| Crystal | Symmetry | Case | Functional | Remark | Result |
|---|---|---|---|---|---|
| zinc oxide ZnO | - | Ag replacing Zn (AgZn), in its lowest form at each charge | HSE06 hybrid DFT | a doubtful electronic state; not checked against measurements | transition level above the valence band top at a hydrostatic volume change of -1.5% (+1/0) 0.287 eV; transition level above the valence band top at a hydrostatic volume change of +1.5% (+1/0) 0.316 eV; transition level above the valence band top at +2% biaxial strain in the (001) plane (+1/0) 0.342 eV; transition level above the valence band top at -1% strain under uniaxial stress along [100] in the most favourable orientation (+1/0) 0.290 eV |
| gaseous Ni(MeCp) | - | name: (methylcyclopentadienyl)nickel | G0W0@ωB97X-D3(BJ)//ωB97X-D3(BJ) | not checked against measurements | binding energy of occupied level 1 (counted from the highest, with levels of like energy grouped) 6.6 eV; binding energy of occupied level 2 (counted from the highest, with levels of like energy grouped) 7.0 eV; binding energy of occupied level 3 (counted from the highest, with levels of like energy grouped) 7.3 eV; binding energy of occupied level 4 (counted from the highest, with levels of like energy grouped) 7.5 eV; binding energy of occupied level 5 (counted from the highest, with levels of like energy grouped) 7.8 eV; binding energy of occupied level 6 (counted from the highest, with levels of like energy grouped) 8.3 eV |
| the reaction SiH3CH3* → SiH2CH3* + H* on Si-terminated NiSi2(111) precovered with 9.5 Cl per nm² | - | 1.15 nm² cell | RPBE//rev-vdW-DF2 | the surface itself rearranges; the layer rearranges into a higher form than its reference, and a lower one may exist; it binds differently on the clean surface | energy of the transition state less that on the clean surface, both relative to the gas 1.75 eV |
| I-covered Si(100) at 13.5 I atoms/nm², starting from the clean p(2×2) buckled-dimer surface | - | removal of one surface atom as SiI2(g), 1.18 nm² cell | HSE06//r2SCAN+rVV10 | not checked against measurements; a rebuilt layer, which a real surface needn't reach; an upper bound; may include the layer's own relaxation | removal energy (at the easiest site found, with any ligands taken from the surface) 0.41 eV |
| a Ga vacancy near the interface of HfO2 on GaAs(110) | - | 7.1 Å into the GaAs from interface 2, the lower (110) face of GaAs against HfO2, at a site bonded to 4 As | HSE06 hybrid DFT | one site in one model; a metastable level; this method missed its lab check | transition level above valence band of GaAs (-1/-2) 0.35 eV; transition level below conduction band of GaAs (-1/-2) 0.90 eV; transition level above valence band of amorphous HfO2 (-1/-2) 3.54 eV; transition level below conduction band of amorphous HfO2 (-1/-2) 2.02 eV |
| HO₂⁻ cleavage of the Si–N bond in Si(NHSiH₃)(OH)₂–NHSiH₃ (Si3N4 cluster model) in aqueous solution, without O–O bond scission | - | 3 further explicit waters, etchant at 1 mol/L, associative path | ωB97M-V/SMD//B3LYP-D4 | this method missed its lab check; the change with temperature is unreliable; ωB97M-V's Si-N barriers are far below those from measured etch rates | Gibbs energy barrier at 80 °C (largest rise from the reactants or any minimum reached first) 65.7 kJ/mol; log10 of the Eyring rate per bond in s⁻¹ (80 °C, 1 mol/L of etchant) 3.1 |
| Be-doped Σ3 (111)[1-10] symmetric tilt grain boundary in bcc Mo | - | substituting for Mo 2.9 Å from the boundary plane, one solute atom per 0.69 nm² | r2SCAN meta-GGA | this method missed its lab check | segregation energy from a substitutional site in bulk Mo (negative if bound) 0.17 eV |
| gallium aluminum phosphide GaAl₃P₄ | P-43m | Ni at an interstitial site (Niᵢ), an ordered alloy | r2SCAN meta-GGA | - | Bader charge of the Ni atom (defect charge +2) 0.36 e; Bader charge of the Ni atom (defect charge +1) 0.20 e; Bader charge of the Ni atom (defect charge 0) -0.05 e |
| β-Si₃N₄ | - | Ge-Si pair (GeSi–SiN), charge +2, spin 1/2, on the N site with 3 Si at a mean 1.74 Å, about Cs symmetry, nucleus: Si with 3 N at 1.72 to 1.75 Å, 2.5 Å from the atom with the most spin, mean of 2 alike | HSE06 hybrid DFT | the isotropic part lacks core polarization | isotropic ²⁹Si hyperfine coupling a -214 MHz; axial ²⁹Si hyperfine coupling b (A∥ = a + 2b) -21.1 MHz |
| 4H-SiC | P6₃mc | Be-Ti pair (BeSi–TiSi), 4H polytype, charge 0, spin 1, on the hexagonal site of Si and the quasi-cubic site of Si, about Cs symmetry, nucleus: Si with 4 C at 1.87 to 1.90 Å, 1.87 Å from the atom with the most spin, mean of 2 alike | HSE06 hybrid DFT | - | net spin on the atom (in its Voronoi cell) 0.008 electrons; net s spin on the atom (in its PAW sphere) -0.003 electrons; net d spin on the atom (in its PAW sphere) 0.009 electrons |
| Cl transfer to the surface (SiH₃Cl* → SiH₃* + Cl*) on the Si-terminated (112) slab of tetragonal WSi₂ with a preadsorbed F layer of 16.9 atoms nm⁻² | - | 1.24 nm² cell | optB88-vdW//rev-vdW-DF2 | not checked against measurements; the surface itself rearranges; the layer rearranges into a higher form than its reference, and a lower one may exist; the layer has a lower arrangement that the search missed; may include a further rebuilding of the surface | reaction energy (each species adsorbed separately) 0.83 eV |
| Pt-Al compound PtAl | P2₁3 | chemical (antisite) disorder, long-range order parameter 0.00, where 1 is ordered and 0 random | LDA on PBEsol geometries | the lattice partly rebuilt itself on relaxing; a cell changed shape, which a film might not allow; not fully relaxed | density of states at the Fermi level 0.32 states/(eV atom); energy above the perfect crystal 0.271 eV/atom |